Computed values

When Ni substituting for Al in θ-Al2Cu (I4/mcm) (25% Ni) is calculated with HSE06, the DOS within ~0.4 eV of E_F is 0.308 states/eV per atom.

We ran r2SCAN+rVV10 on the point defect Ni(Co) in Pt2Co2SiGe (P4mm) (6.25% Ni doping) and found that its DOS within ~0.4 eV of E_F is 0.504 states/eV per atom, its spin polarization around the Fermi energy is -50.37 %, its total spin magnetic moment of the cell is 11.9 Bohr magnetons and its maximum site-projected spin moment is 1.399 Bohr magnetons.

When the point defect Al(Sn) (site 2 of 2) in Sn2BiTaO6 (R3) (1 of 8 replaced) is calculated with r2SCAN (remark: doubtful: it includes the strain energy of another functional's geometry), the substitution energy E_sub is -1.24 eV.

When the (111) Pd3Ag surface (Pm-3m) (4.5 Å slab) is calculated with r2SCAN+SOC (remark: doubtful: it includes the strain energy of another functional's geometry), the surface energy σ is 1.40 J/m2.

When the (010) TaNb2Mo3 surface (Cmmm) (6.9 Å slab) is calculated with r2SCAN+rVV10, the E_vac − E_F is 4.83 eV.

When the (10-10) Ca3Mg3In2Ga surface (P-62m) (13.7 Å slab) is calculated with HSE12 (remark: doubtful: it includes the strain energy of another functional's geometry), the surface energy σ is 0.87 J/m2.

When EuZnSbF (P4/nmm) is calculated with SevenNet-0 (machine-learned potential), the G_VRH is 15.42 GPa, the isotropic Young's modulus in the Voigt–Reuss–Hill (VRH) scheme is 42.03 GPa, the elastic stiffness coefficient c11 is 86.01 GPa, the elastic stiffness coefficient c12 is 43.40 GPa, the elastic stiffness coefficient c13 is 37.63 GPa and the elastic stiffness coefficient c33 is 59.57 GPa.

We ran HSE06 on La2Pd3Zn6 (P31m) and found that its DOS within ~0.4 eV of E_F is 0.421 states/eV per atom.

When the (11-20) SrLaCu2As2 surface (P-3m1) (6.2 Å slab) is calculated with r2SCAN, the surface energy σ is 1.09 J/m2.

When the (010) surface of MgNiSi (Pnma) (9.9 Å film) is calculated with TM (remark: doubtful: it includes the strain energy of another functional's geometry), the surface energy σ is 1.75 J/m2.

When the (110) surface of Y3Pd2Al (P4/mmm) (9.8 Å film) is calculated with SevenNet-l3i5 (machine-learned potential), the surface energy σ is 0.69 J/m2.

When the (110) C11b Zr2Cu surface (11.3 Å slab) is calculated with PBEsol, the surface energy σ is 1.91 J/m2.

We ran r2SCAN on TiNbMoCo (Imm2) and found that its average volume per atom is 15.0 Å^3/atom.

When TaTiCo4Al10 (C2/m) is calculated with HISS (remark: doubtful: the cell and its end members may not have kept one structure), the E_mix (ref. TiCo2Al5 and TaCo2Al5, both P2/m) is 0.311 meV/atom.

When a (110) film of TiFe2Rh (about 8 Å thick) is calculated with PBEsol (remark: doubtful), the cell length a is 4.161 Å, the lattice parameter b is 5.885 Å, the nearest-neighbor distance averaged over all atoms is 2.477 Å and the distance between the outermost atomic planes is 6.317 Å.

We ran HSE06 on CaMgAu4In2 (R-3m) and found that its calculated band gap is 0.00 eV.

When the point defect Cu(Pd) (6-fold site) in MgPd3O6 (Cmmm) (1 of 12 replaced) is calculated with MACE-MPA-0+D3(BJ) (machine-learned potential), the substitution energy E_sub is 0.45 eV.

We ran PBEsol on the (11-20) surface of Sr2ScBiO6 (R-3) (5.8 Å film) and found that its surface energy σ is 1.03 J/m2.

When the (001) perovskite cadmium metastannate surface (11.0 Å slab) is calculated with PBEsol, the ionization energy is 6.66 eV.

We ran PBEsol on the neutral point defect Sn(Ge) in La2Cu2GeSn (P-6m2) (calculated in a cell of 24 atoms) and found that its DOS within ~0.4 eV of E_F is 0.516 states/eV per atom.

When PdPt3O2Cl4 (C2/m) is calculated with HSE06, the directionally averaged hole effective mass (harmonic mean) is 1.484 mₑ and the E_mix (ref. Pd2OCl2 and Pt2OCl2, both I41/amd) is -1.315 meV/atom.

We ran PBEsol+D3(BJ) on the neutral point defect Va(As) (site 4 of 5) in InAl7PAs7 (Cm) (calculated in a cell of 32 atoms) and found that its calculated largest gap near E_F is 0.240 eV and its calculated HOMO-LUMO gap is 0.000 eV.

We ran HSE06 on Mo3VS3Te5 (P1) and found that its DOS within ~0.4 eV of E_F is 0.225 states/eV per atom.

We ran PBEsol on the point defect Si(Al) (next to 3 Al, 3 Co, 3 Cu and 2 Ir) in IrCo2Cu2Al5 (C2/m) (1 of 15 replaced) and found that its substitution energy E_sub is -0.23 eV.

We ran HSE06 on AuCu4 (I4/mmm) (remark: doubtful: it includes the strain energy of another functional's geometry) and found that its formation energy is 0.00 eV/atom.

We ran r2SCAN on the point defect As(Si) (site 1 of 3) in ZrTi2Pt3Si3 (P3m1) (1 of 12 replaced) and found that its cell length a is 4.211 Å, its unit cell dimension c is 10.35 Å, its average of the 4 shortest interatomic distances from the doping site is 2.608 Å and its relative change in mean atomic volume is 0.500 %.

When the neutral point defect Sc(i) in Sc5CSe4 (I4/m) (calculated in a cell of 30 atoms) is calculated with PBEsol, the DOS within ~0.4 eV of E_F is 0.479 states/eV per atom.

When Zr3SSe5 (Cm) is calculated with rev-vdW-DF2, the average volume per atom is 24.7 Å^3/atom.

When a free-standing 2D crystal of Ca2PbI6 (P-31m) (2L) is calculated with LDA, the calculated band gap is 3.30 eV.

We ran r2SCAN-L on the point defect Ti(Nb) (site 4 of 4) in MgNb4O10 (P1) (1 of 8 replaced) and found that its calculated largest gap near E_F is 2.202 eV and its calculated HOMO-LUMO gap is 0.000 eV.

When the neutral point defect Va(S) (site 3 of 5) in Ti2Mo2S5Te3 (P3m1) (calculated in a cell of 36 atoms) is calculated with HSE03, the DOS within ~0.4 eV of E_F is 0.217 states/eV per atom.

When Se substituting for P (site 3 of 6) in In3Ga4P6As (Imm2) (1 in 12) is calculated with PBEsol, the substitution energy E_sub is 0.50 eV.